First-principles data

BaSiF6 (barium hexafluorosilicate) [Fm-3m], (110) surface, 9.0 Å thick film
functional: HSE06
average nearest-neighbour interatomic distance: 1.795 Å
geometric slab thickness excluding atomic radii: 8.254 Å
closest atom–atom distance: 1.630 Å

Ti3GaAl2, slab cut parallel to the (100) plane, thickness ≈ 8 Å, indexed as {112} in the underlying tetragonal cell, Sn substituted for the outermost Al
functional: PBEsol
electronic DOS in a window of about ±0.2 eV centered on the Fermi energy: 0.990 states/eV per atom

half-Heusler VRuSb [F-43m]
functional: PBEsol
theoretical Eg^dir: 1.056 eV

inverse Heusler Mn2CoSb, neutral Mn on the Co site, supercell size: 32 atoms, reference: pure elements
functional: PET-OMat-S (machine-learned potential)
defect formation enthalpy ΔHf: 0.08 eV